Computed values

interface of KTaO$_{3}$ with KTa$_{0.75}$Nb$_{0.25}$O$_{3}$ grown on SrHfO$_{3}$(001)
functional: a dielectric-dependent hybrid+SOC
remark: this method failed a lab check: barrier for electrons
conduction band discontinuity ΔE$_{c}$ (positive if higher in KTa$_{0.75}$Nb$_{0.25}$O$_{3}$): -0.263 eV

interface of NaTaO$_{3}$ with NaNb$_{0.75}$Sb$_{0.25}$O$_{3}$ grown on SrTiO$_{3}$(001)
functional: a dielectric-dependent hybrid+SOC
remark: this method failed a lab check: barrier for electrons
conduction band discontinuity ΔE$_{c}$ (positive if higher in NaNb$_{0.75}$Sb$_{0.25}$O$_{3}$): -0.638 eV